[RPBE//r2SCAN+rVV10] chlorine-covered silicon (001) 2×1 surface, neutral Pb atom on Si's site, slab model with a 2.36 nm² lateral cell (remark: r2SCAN+rVV10 missed its lab check): ΔE_seg (L9 → L1, surface layer), <0 favourable = -0.16 eV, ΔE(9→2), negative when favorable = -0.19 eV, energy of the atom in the third layer between the dimer rows relative to the ninth layer = -0.24 eV, third-layer segregation energy under a dimer row, referenced to the ninth layer, negative if favourable = 0.03 eV, segregation energy to the 4th atomic layer from the 9th, between the dimer rows (negative = energetically favored) = -0.23 eV, energy change on moving the atom from the ninth to the fourth layer, beneath a dimer row = 0.14 eV
[r2SCAN+rVV10] clean Si(001)-2×1, strained by −1.5% in its plane, neutral C atom on Si's site, simulation box cross-sectional area: 2.29 nm2 (remark: this method missed its lab check): segregation energy from the ninth atomic layer to the top atomic layer (negative if favourable) = -0.69 eV, segregation energy from the ninth atomic layer to the second atomic layer (negative if favourable) = -0.20 eV, segregation energy from the ninth atomic layer to the third atomic layer (between the dimer rows) (negative if favourable) = 0.38 eV, segregation energy from the ninth atomic layer to the third atomic layer (under a dimer row) (negative if favourable) = -0.70 eV, segregation energy from the ninth atomic layer to the fourth atomic layer (between the dimer rows) (negative if favourable) = 0.29 eV, segregation energy from the ninth atomic layer to the fourth atomic layer (under a dimer row) (negative if favourable) = -0.64 eV
[HSE06-D3(BJ)//r2SCAN+rVV10] H-covered Ge(001)-2×1, neutral P atom on Ge's site, 1.28 nm² cell (remark: r2SCAN+rVV10 missed its lab check): ΔE_seg (L9 → L1, surface layer), <0 favourable = -0.22 eV, ΔE(9→2), negative when favorable = -0.24 eV, energy of the atom in the third layer between the dimer rows relative to the ninth layer = 0.11 eV, third-layer segregation energy under a dimer row, referenced to the ninth layer, negative if favourable = -0.30 eV, segregation energy to the 4th atomic layer from the 9th, between the dimer rows (negative = energetically favored) = 0.07 eV, energy change on moving the atom from the ninth to the fourth layer, beneath a dimer row = -0.17 eV
[HSE06-D3(BJ)//r2SCAN+rVV10] H-covered Si(001)-2×1, strained by +1.5% in its plane, neutral Sn atom on Si's site, 2.44 nm² cell (remark: r2SCAN+rVV10 missed its lab check): segregation energy from the ninth atomic layer to the top atomic layer (negative if favourable) = -0.06 eV, segregation energy from the ninth atomic layer to the second atomic layer (negative if favourable) = -0.16 eV, segregation energy from the ninth atomic layer to the third atomic layer (between the dimer rows) (negative if favourable) = -0.31 eV, segregation energy from the ninth atomic layer to the third atomic layer (under a dimer row) (negative if favourable) = 0.15 eV, segregation energy from the ninth atomic layer to the fourth atomic layer (between the dimer rows) (negative if favourable) = -0.21 eV, segregation energy from the ninth atomic layer to the fourth atomic layer (under a dimer row) (negative if favourable) = 0.17 eV
[HSE06-D3(BJ)//r2SCAN+rVV10] biaxially strained (−1.5%) clean Si(001)-(2×1), neutral Ga atom on Si's site, slab model with a 2.29 nm² lateral cell (remark: r2SCAN+rVV10 missed its lab check; its electronic state is in doubt; may include the trapping of the dopant's carrier): ΔE_seg (L9 → L1, surface layer), <0 favourable = -1.36 eV, ΔE(9→2), negative when favorable = -0.69 eV, energy of the atom in the third layer between the dimer rows relative to the ninth layer = -0.52 eV, third-layer segregation energy under a dimer row, referenced to the ninth layer, negative if favourable = -0.70 eV, ΔE(9→6), negative when favorable = -0.04 eV
[r2SCAN+rVV10] Cl-covered Si(001)-2×1, neutral P atom on Si's site, 2.36 nm² cell (remark: this method missed its lab check): ΔE_seg (L9 → L1, surface layer), <0 favourable = 0.79 eV, ΔE(9→2), negative when favorable = -0.11 eV, energy of the atom in the third layer between the dimer rows relative to the ninth layer = 0.21 eV, third-layer segregation energy under a dimer row, referenced to the ninth layer, negative if favourable = -0.16 eV, segregation energy to the 4th atomic layer from the 9th, between the dimer rows (negative = energetically favored) = 0.13 eV, energy change on moving the atom from the ninth to the fourth layer, beneath a dimer row = -0.11 eV
[HSE06-D3(BJ)//r2SCAN+rVV10] clean Si(001)-(2×1), neutral Ge atom on Si's site, slab model with a 2.36 nm² lateral cell (remark: r2SCAN+rVV10 missed its lab check): ΔE_seg (L9 → L1, surface layer), <0 favourable = -0.33 eV, ΔE(9→2), negative when favorable = -0.02 eV, energy of the atom in the third layer between the dimer rows relative to the ninth layer = -0.04 eV, third-layer segregation energy under a dimer row, referenced to the ninth layer, negative if favourable = 0.05 eV, segregation energy to the 4th atomic layer from the 9th, between the dimer rows (negative = energetically favored) = -0.04 eV, energy change on moving the atom from the ninth to the fourth layer, beneath a dimer row = 0.03 eV
[rev-vdW-DF2//r2SCAN+rVV10] clean Si(001)-2×1, neutral In atom on Si's site, 2.36 nm² cell (remark: r2SCAN+rVV10 missed its lab check; may include the trapping of the dopant's carrier): ΔE_seg (L9 → L1, surface layer), <0 favourable = -1.55 eV, ΔE(9→2), negative when favorable = -0.90 eV, energy of the atom in the third layer between the dimer rows relative to the ninth layer = -0.50 eV, third-layer segregation energy under a dimer row, referenced to the ninth layer, negative if favourable = -0.87 eV, segregation energy to the 4th atomic layer from the 9th, between the dimer rows (negative = energetically favored) = -0.32 eV, ΔE(9→6), negative when favorable = -0.08 eV
[r2SCAN+rVV10] clean Si(001)-2×1, strained by −1.5% in its plane, neutral Sb atom on Si's site, 2.29 nm² cell (remark: this method missed its lab check; may include the trapping of the dopant's carrier): ΔE_seg (L9 → L1, surface layer), <0 favourable = -1.80 eV, ΔE(9→2), negative when favorable = -0.48 eV, energy of the atom in the third layer between the dimer rows relative to the ninth layer = -0.34 eV, third-layer segregation energy under a dimer row, referenced to the ninth layer, negative if favourable = -0.19 eV, segregation energy to the 4th atomic layer from the 9th, between the dimer rows (negative = energetically favored) = -0.32 eV, energy change on moving the atom from the ninth to the fourth layer, beneath a dimer row = -0.22 eV
[r2SCAN+rVV10] clean Ge(001)-(2×1), neutral C atom on Ge's site, slab model with a 1.28 nm² lateral cell (remark: this method missed its lab check): ΔE_seg (L9 → L1, surface layer), <0 favourable = -0.51 eV, ΔE(9→2), negative when favorable = -0.33 eV, energy of the atom in the third layer between the dimer rows relative to the ninth layer = 0.31 eV, third-layer segregation energy under a dimer row, referenced to the ninth layer, negative if favourable = -0.64 eV, segregation energy to the 4th atomic layer from the 9th, between the dimer rows (negative = energetically favored) = 0.25 eV, energy change on moving the atom from the ninth to the fourth layer, beneath a dimer row = -0.54 eV
[HSE06-D3(BJ)//r2SCAN+rVV10] chlorine-covered silicon (001) 2×1 surface, neutral N atom on Si's site, slab model with a 2.36 nm² lateral cell (remark: r2SCAN+rVV10 missed its lab check; includes a rearrangement of the surface; the dopant has lost some of that site's bonds): ΔE_seg (L9 → L1, surface layer), <0 favourable = -0.70 eV, ΔE(9→2), negative when favorable = -0.90 eV
[RPBE//r2SCAN+rVV10] clean Ge(001)-(2×1), neutral As atom on Ge's site, slab model with a 1.28 nm² lateral cell (remark: r2SCAN+rVV10 missed its lab check): ΔE_seg (L9 → L1, surface layer), <0 favourable = -0.76 eV, ΔE(9→2), negative when favorable = -0.45 eV, energy of the atom in the third layer between the dimer rows relative to the ninth layer = -0.16 eV, third-layer segregation energy under a dimer row, referenced to the ninth layer, negative if favourable = -0.42 eV, segregation energy to the 4th atomic layer from the 9th, between the dimer rows (negative = energetically favored) = -0.17 eV, energy change on moving the atom from the ninth to the fourth layer, beneath a dimer row = -0.35 eV